HSE06 gives Ca replacing Ru in RuO2 (No. 205) (substituted fraction x = 1/8) an average DOS within approximately ±0.4 eV of the Fermi level of 0.311 states/eV per atom.

SOGGA11 gives LaAuZn2Si (C2) an average DOS within approximately ±0.4 eV of the Fermi level of 0.379 states/eV per atom.